| Compound | System | Functional | Remark | Total electron-impact ionization cross section Q_ion(12 eV) [Å²] | Total electron-impact ionization cross section Q_ion(15 eV) [Å²] | Total electron-impact ionization cross section Q_ion(20 eV) [Å²] | Total electron-impact ionization cross section Q_ion(30 eV) [Å²] | Total electron-impact ionization cross section Q_ion(50 eV) [Å²] | Total electron-impact ionization cross section Q_ion(70 eV) [Å²] |
|---|---|---|---|---|---|---|---|---|---|
| gaseous ZnBr2 | name: zinc dibromide | binary-encounter-Bethe (BEB) theory on Hartree-Fock orbitals with an ωB97M-V threshold | not checked against measurements | 0.362 | 2.21 | 4.92 | 8.01 | 10.2 | 10.5 |
| gaseous Hf(CF3)(OMe)3 | name: trimethoxo(trifluoromethyl)hafnium | binary-encounter-Bethe (BEB) theory on Hartree-Fock orbitals with an ωB97M-V threshold | not checked against measurements; Hartree-Fock's electronic state may differ from DFT's | 0.148 | 1.25 | 4.27 | 10.6 | 17.0 | 19.3 |
| gaseous c-C4H7F | name: fluorocyclobutane | binary-encounter-Bethe (BEB) theory on Hartree-Fock orbitals with an ωB97M-V threshold | not checked against measurements | 0.152 | 0.897 | 2.81 | 6.19 | 9.38 | 10.3 |
| gaseous ZrCl3(OtBu) | name: (tert-butoxo)trichlorozirconium | binary-encounter-Bethe (BEB) theory on Hartree-Fock orbitals with an ωB97M-V threshold | not checked against measurements; Hartree-Fock's electronic state may differ from DFT's | 0.366 | 2.33 | 7.91 | 15.8 | 22.5 | 24.1 |
| gaseous IrF3(OH) | name: trifluoro(hydroxo)iridium | binary-encounter-Bethe (BEB) theory on Hartree-Fock orbitals with an ωB97M-V threshold | not checked against measurements; its ionization threshold is unsure; Hartree-Fock's electronic state may differ from DFT's | 0.0139 | 0.127 | 0.967 | 3.54 | 6.43 | 7.66 |
| gaseous WCl5(OH) | name: pentachloro(hydroxo)tungsten | binary-encounter-Bethe (BEB) theory on Hartree-Fock orbitals with an ωB97M-V threshold | not checked against measurements; Hartree-Fock's electronic state may differ from DFT's | 0.112 | 1.77 | 6.40 | 13.0 | 18.7 | 19.9 |
| gaseous RuOCl3 | name: trichlorooxoruthenium | binary-encounter-Bethe (BEB) theory on Hartree-Fock orbitals with an ωB97M-V threshold | not checked against measurements; Hartree-Fock's electronic state may differ from DFT's | 0.0968 | 1.15 | 4.18 | 8.65 | 12.6 | 13.6 |
| gaseous IrO2H | name: hydridodioxoiridium | binary-encounter-Bethe (BEB) theory on Hartree-Fock orbitals with an ωB97M-V threshold | not checked against measurements; Hartree-Fock's electronic state may differ from DFT's | 0.0646 | 0.447 | 1.74 | 4.11 | 6.32 | 7.05 |
| gaseous GaF2(NH2) | name: amidodifluorogallium | binary-encounter-Bethe (BEB) theory on Hartree-Fock orbitals with an ωB97M-V threshold | not checked against measurements | 0.0962 | 0.370 | 1.27 | 3.29 | 5.45 | 6.33 |
| gaseous GeF(OH) | name: fluoro(hydroxo)germanium | binary-encounter-Bethe (BEB) theory on Hartree-Fock orbitals with an ωB97M-V threshold | not checked against measurements | 0.0926 | 0.472 | 1.46 | 3.24 | 4.87 | 5.40 |
| gaseous HfH2Cl2 | name: dichlorodihydridohafnium | binary-encounter-Bethe (BEB) theory on Hartree-Fock orbitals with an ωB97M-V threshold | not checked against measurements; Hartree-Fock's electronic state may differ from DFT's | 0.0907 | 1.24 | 4.20 | 7.75 | 10.3 | 10.8 |
| gaseous CH2CN | name: cyanomethyl radical | binary-encounter-Bethe (BEB) theory on Hartree-Fock orbitals with an ωB97M-V threshold | not checked against measurements | 0.104 | 0.467 | 1.48 | 3.26 | 4.90 | 5.35 |